Computed values

With PBEsol, we obtain for Co substituting for Ga (site 1 of 2) in hexagonal Ga2S3 (P61) (1 in 12) a net spin moment of the cell of 2 μB and a largest spin moment on one atom of 1.569 μB. With r²SCAN, we obtain for Fe4RhPd4 (I4/mmm, #139) a lattice constant a of 7.862 Å, a lattice constant c of 4.029 Å, a density of 10.03 g/cm³, a mean distance to the nearest neighbour of 2.596 Å and a shortest distance between two atoms of 2.593 Å. With HLE16, we obtain for a neutral vacant aluminum site (Va_Al) (site 2 of 2) in In5Al2As7 (P1, #1) (28-atom simulation cell) a calculated widest gap near the Fermi level of 0.576 eV and a calculated gap between filled and empty levels of 0.000 eV. With SCAN+rVV10, we obtain for a slab cut parallel to the (010) plane of CaPb2Te3 (roughly 10 Å in thickness, outermost Ca sites occupied by Sr) an electron affinity of 3.34 eV. With optPBE-vdW, we obtain for the (11-20) surface of SrTe (P63/mmc) (11.5 Å film) an ionization energy of 4.74 eV. Calculations on a neutral Fe vacancy (4-fold site) in Fe6SiGe2 (P31m) (27-atom cell) with HSE06 yield a density of states within about 0.4 eV of the Fermi level of 0.352 states/eV per atom, a spin polarisation near the Fermi level of -15.44 %, a net spin moment of the cell of 43.02 μB and a largest spin moment on one atom of 3.001 μB. With r²SCAN, we obtain for a neutral Sr vacancy in Sr2Au6AgZn (C2/m) (30-atom cell) a density of states within about 0.4 eV of the Fermi level of 0.325 states/eV per atom. Calculations on the (110) surface plane of AuSb (Fm-3m, #225) (4.0 Å thick film) with HSE06 yield a calculated band gap of 0.00 eV.